Simulation summary

With r2SCAN meta-GGA, we obtain for Ca2Cu2Si3 (Cmcm) a plasma frequency of 3.68 eV, a √⟨v_F²⟩ of 5.75 ×10⁵ m/s, a λ × ρ_0 of 22.4 ×10⁻¹⁶ Ω m², an ω_p,min of 2.92 eV, a maximum Drude plasma frequency of 4.45 eV and a ρ_0λ along the best axis of 15.4 ×10⁻¹⁶ Ω m².
With r2SCAN meta-GGA, we obtain for La3Ir2Zn4 intermetallic (C2/m) a plasma frequency of 3.65 eV, a √⟨v_F²⟩ of 4.20 ×10⁵ m/s, a λ × ρ_0 of 16.7 ×10⁻¹⁶ Ω m², an ω_p,min of 3.09 eV, a maximum Drude plasma frequency of 4.35 eV and a ρ_0λ along the best axis of 12.7 ×10⁻¹⁶ Ω m².
With r2SCAN meta-GGA, we obtain for La3Pt3Zn intermetallic (Cmcm) a plasma frequency of 3.00 eV, a √⟨v_F²⟩ of 3.43 ×10⁵ m/s, a λ × ρ_0 of 20.8 ×10⁻¹⁶ Ω m², an ω_p,min of 2.36 eV, a maximum Drude plasma frequency of 3.87 eV and a ρ_0λ along the best axis of 13.2 ×10⁻¹⁶ Ω m².
Calculations on BaAg2ZnAl (Imm2) with r2SCAN meta-GGA yield a plasma frequency of 4.78 eV, a √⟨v_F²⟩ of 6.59 ×10⁵ m/s, a λ × ρ_0 of 15.3 ×10⁻¹⁶ Ω m², an ω_p,min of 3.48 eV, a maximum Drude plasma frequency of 5.57 eV and a ρ_0λ along the best axis of 11.6 ×10⁻¹⁶ Ω m².
With r²SCAN+rVV10, we obtain for LaY6Te8 (lanthanum yttrium telluride) (Fm-3m) a plasma frequency of 3.85 eV, a √⟨v_F²⟩ of 6.32 ×10⁵ m/s and a λ × ρ_0 of 22.2 ×10⁻¹⁶ Ω m².
Calculations on RhCu (Pmmn) with r2SCAN meta-GGA yield a plasma frequency of 5.08 eV, a √⟨v_F²⟩ of 3.47 ×10⁵ m/s, a λ × ρ_0 of 7.39 ×10⁻¹⁶ Ω m², an ω_p,min of 4.27 eV, a maximum Drude plasma frequency of 6.04 eV and a ρ_0λ along the best axis of 5.96 ×10⁻¹⁶ Ω m².
Calculations on Sr3Ni4Ir2As6 (strontium nickel iridium arsenide) (Immm) with r2SCAN meta-GGA yield a plasma frequency of 3.40 eV, a √⟨v_F²⟩ of 4.13 ×10⁵ m/s, a λ × ρ_0 of 18.1 ×10⁻¹⁶ Ω m², an ω_p,min of 2.53 eV, a maximum Drude plasma frequency of 4.56 eV and a ρ_0λ along the best axis of 10.0 ×10⁻¹⁶ Ω m².
Calculations on In4SnBi4 intermetallic (I4/m) with r²SCAN+rVV10 yield a plasma frequency of 6.15 eV, a √⟨v_F²⟩ of 8.42 ×10⁵ m/s, a λ × ρ_0 of 11.7 ×10⁻¹⁶ Ω m², an ω_p,min of 6.04 eV, a maximum Drude plasma frequency of 6.35 eV and a ρ_0λ along the best axis of 11.5 ×10⁻¹⁶ Ω m².
With r2SCAN meta-GGA, we obtain for Y2NiIr4P3 (P-4m2) a plasma frequency of 2.12 eV, a √⟨v_F²⟩ of 3.23 ×10⁵ m/s, a λ × ρ_0 of 37.7 ×10⁻¹⁶ Ω m², an ω_p,min of 1.14 eV, a maximum Drude plasma frequency of 2.46 eV and a ρ_0λ along the best axis of 28.1 ×10⁻¹⁶ Ω m².
With r2SCAN meta-GGA, we obtain for ScTiS (scandium titanium sulfide) (P4/nmm) a plasma frequency of 1.54 eV, a √⟨v_F²⟩ of 2.71 ×10⁵ m/s and a λ × ρ_0 of 65.2 ×10⁻¹⁶ Ω m².
With r2SCAN meta-GGA, we obtain for CoPt9In2 (P4/mmm) a plasma frequency of 4.39 eV, a √⟨v_F²⟩ of 3.86 ×10⁵ m/s, a λ × ρ_0 of 10.9 ×10⁻¹⁶ Ω m², an ω_p,min of 3.47 eV, a maximum Drude plasma frequency of 4.78 eV and a ρ_0λ along the best axis of 9.33 ×10⁻¹⁶ Ω m².
Calculations on Ca2AuGa (P21/m) with r2SCAN meta-GGA yield a plasma frequency of 3.82 eV, a √⟨v_F²⟩ of 4.51 ×10⁵ m/s, a λ × ρ_0 of 17.2 ×10⁻¹⁶ Ω m², an ω_p,min of 2.31 eV, a maximum Drude plasma frequency of 5.60 eV and a ρ_0λ along the best axis of 8.78 ×10⁻¹⁶ Ω m².
With r2SCAN meta-GGA, we obtain for VCo5Ir6 intermetallic (Immm) a plasma frequency of 3.42 eV, a √⟨v_F²⟩ of 2.72 ×10⁵ m/s, a λ × ρ_0 of 12.6 ×10⁻¹⁶ Ω m², an ω_p,min of 2.59 eV, a maximum Drude plasma frequency of 4.11 eV and a ρ_0λ along the best axis of 9.05 ×10⁻¹⁶ Ω m².
Calculations on Ca2IrZnN (P4/mmm) with r2SCAN meta-GGA yield a plasma frequency of 4.11 eV, a √⟨v_F²⟩ of 7.13 ×10⁵ m/s, a λ × ρ_0 of 21.3 ×10⁻¹⁶ Ω m², an ω_p,min of 4.00 eV, a maximum Drude plasma frequency of 4.17 eV and a ρ_0λ along the best axis of 21.0 ×10⁻¹⁶ Ω m².
Calculations on IrNb3S6 (iridium niobium sulfide) (P6322) with r2SCAN meta-GGA yield a plasma frequency of 1.64 eV, a √⟨v_F²⟩ of 2.87 ×10⁵ m/s, a λ × ρ_0 of 57.0 ×10⁻¹⁶ Ω m², an ω_p,min of 1.46 eV, a maximum Drude plasma frequency of 1.97 eV and a ρ_0λ along the best axis of 41.7 ×10⁻¹⁶ Ω m².
Calculations on CaPd5Au6 intermetallic (Cmmm) with r2SCAN meta-GGA yield a plasma frequency of 4.88 eV, a √⟨v_F²⟩ of 6.58 ×10⁵ m/s, a λ × ρ_0 of 14.9 ×10⁻¹⁶ Ω m², an ω_p,min of 3.99 eV, a maximum Drude plasma frequency of 5.34 eV and a ρ_0λ along the best axis of 12.7 ×10⁻¹⁶ Ω m².
Calculations on Sr3Pd2Bi3 intermetallic (Cmcm) with r²SCAN+rVV10 yield a plasma frequency of 2.42 eV, a √⟨v_F²⟩ of 4.45 ×10⁵ m/s, a λ × ρ_0 of 39.8 ×10⁻¹⁶ Ω m², an ω_p,min of 1.92 eV, a maximum Drude plasma frequency of 3.03 eV and a ρ_0λ along the best axis of 27.4 ×10⁻¹⁶ Ω m².
With r2SCAN meta-GGA, we obtain for Sc5CoGa2 (Pbam) a plasma frequency of 1.45 eV, a √⟨v_F²⟩ of 1.97 ×10⁵ m/s, a λ × ρ_0 of 50.4 ×10⁻¹⁶ Ω m², an ω_p,min of 1.31 eV, a maximum Drude plasma frequency of 1.64 eV and a ρ_0λ along the best axis of 42.0 ×10⁻¹⁶ Ω m².
With r2SCAN meta-GGA, we obtain for Hf2TiBi2 intermetallic (Cmc21) a plasma frequency of 1.95 eV, a √⟨v_F²⟩ of 2.28 ×10⁵ m/s, a λ × ρ_0 of 33.3 ×10⁻¹⁶ Ω m², an ω_p,min of 1.30 eV, a maximum Drude plasma frequency of 2.25 eV and a ρ_0λ along the best axis of 26.3 ×10⁻¹⁶ Ω m².
Calculations on ErRu2P2 (erbium ruthenium phosphide) (I4/mmm) with r2SCAN meta-GGA yield a plasma frequency of 4.38 eV, a √⟨v_F²⟩ of 5.61 ×10⁵ m/s, a λ × ρ_0 of 15.9 ×10⁻¹⁶ Ω m², an ω_p,min of 3.80 eV, a maximum Drude plasma frequency of 5.36 eV and a ρ_0λ along the best axis of 11.4 ×10⁻¹⁶ Ω m².
With r2SCAN meta-GGA, we obtain for RhAl6Si2 (rhodium aluminum silicide) (P-62m) a plasma frequency of 5.30 eV, a √⟨v_F²⟩ of 10.0 ×10⁵ m/s, a λ × ρ_0 of 18.4 ×10⁻¹⁶ Ω m², an ω_p,min of 4.24 eV, a maximum Drude plasma frequency of 6.96 eV and a ρ_0λ along the best axis of 11.2 ×10⁻¹⁶ Ω m².
Calculations on MgIn2 intermetallic (Immm) with r2SCAN meta-GGA yield a plasma frequency of 9.02 eV, a √⟨v_F²⟩ of 14.2 ×10⁵ m/s, a λ × ρ_0 of 8.89 ×10⁻¹⁶ Ω m², an ω_p,min of 8.44 eV, a maximum Drude plasma frequency of 9.32 eV and a ρ_0λ along the best axis of 8.54 ×10⁻¹⁶ Ω m².
With r2SCAN meta-GGA, we obtain for IrCuGaAl intermetallic (Cmme) a plasma frequency of 2.29 eV, a √⟨v_F²⟩ of 5.51 ×10⁵ m/s, a λ × ρ_0 of 58.4 ×10⁻¹⁶ Ω m², an ω_p,min of 2.12 eV, a maximum Drude plasma frequency of 2.40 eV and a ρ_0λ along the best axis of 47.0 ×10⁻¹⁶ Ω m².
Calculations on TiTa2Fe8Al intermetallic (P3m1) with r2SCAN meta-GGA yield a plasma frequency of 2.62 eV, a √⟨v_F²⟩ of 2.28 ×10⁵ m/s, a λ × ρ_0 of 17.4 ×10⁻¹⁶ Ω m², an ω_p,min of 2.55 eV, a maximum Drude plasma frequency of 2.77 eV and a ρ_0λ along the best axis of 15.4 ×10⁻¹⁶ Ω m².